{"compound": "rhombohedral AlZnCuCa", "space_group": "#160", "system": "neutral V_Ca, 32-atom simulation cell", "method": "HSE06", "D(E) averaged from about 0.4 eV below to about 0.4 eV above EF [states/eV per atom]": 0.312}
{"compound": "tetragonal Cu2Ag5", "space_group": "#139", "method": "TM", "D(E) averaged from about 0.4 eV below to about 0.4 eV above EF [states/eV per atom]": 0.283}
{"compound": "orthorhombic Ni4Sc3Ge2Si2", "space_group": "#71", "system": "Cu_Ni, dopant: Cu, 12.5%", "method": "LDA", "D(E) averaged from about 0.4 eV below to about 0.4 eV above EF [states/eV per atom]": 0.523}
{"compound": "trigonal Al3Cu2", "space_group": "#164", "system": "Zr_Cu, 1-in-18 replacement", "method": "HSE06", "D(E) averaged from about 0.4 eV below to about 0.4 eV above EF [states/eV per atom]": 0.254}
{"compound": "trigonal W3TaSe6Te2", "space_group": "#156", "system": "Sb_Te (next to 3 Ta), 1-in-6 replacement", "method": "HSE06+D3(BJ)", "D(E) averaged from about 0.4 eV below to about 0.4 eV above EF [states/eV per atom]": 0.135}
{"compound": "monoclinic AgCo4Nb2Ti", "space_group": "#12", "method": "r2SCAN", "D(E) averaged from about 0.4 eV below to about 0.4 eV above EF [states/eV per atom]": 0.541, "degree of spin polarisation around EF [%]": 41.12, "maximum local spin moment [μ_B]": 1.382}
{"compound": "Ta2CrSe4Te2", "space_group": "P3m1", "system": "Cl substituting for Se (site 4 of 4), 25% Cl", "method": "SCAN+rVV10", "remark": "not the ground state; doubtful", "D(E) averaged from about 0.4 eV below to about 0.4 eV above EF [states/eV per atom]": 0.426}
{"compound": "AgCuAu2Sn2", "space_group": "C2/m", "method": "HSE06", "D(E) averaged from about 0.4 eV below to about 0.4 eV above EF [states/eV per atom]": 0.271}
{"compound": "D022 NbPd3", "space_group": "I4/mmm", "system": "Ti substituting for Pd (site 2 of 2), 1 in 27", "method": "r2SCAN", "D(E) averaged from about 0.4 eV below to about 0.4 eV above EF [states/eV per atom]": 0.623}
{"compound": "rhombohedral TaNb2VC4", "space_group": "#166", "system": "B_C (next to 3 Nb and 3 Ta), 1-in-16 replacement", "method": "r2SCAN", "D(E) averaged from about 0.4 eV below to about 0.4 eV above EF [states/eV per atom]": 0.381}
{"compound": "CoRh2Se4", "space_group": "Fd-3m", "method": "r2SCAN", "D(E) averaged from about 0.4 eV below to about 0.4 eV above EF [states/eV per atom]": 0.624}
{"compound": "tetragonal Cu2AuLa2", "space_group": "#127", "system": "Zn_Cu, 1-in-12 replacement", "method": "r2SCAN+rVV10", "D(E) averaged from about 0.4 eV below to about 0.4 eV above EF [states/eV per atom]": 0.757}